PbS (#139) (with +2.25% equibiaxial strain applied parallel to (001)) was studied in DFT (PBEsol), where its computed largest energy gap near the Fermi level equals 0.516 eV and its computed HOMO-LUMO energy gap ΔE_HL equals 0.516 eV. In the lab, unstrained PbS (NaCl type, Fm-3m) shows a band gap of 0.42 eV (300 K, direct).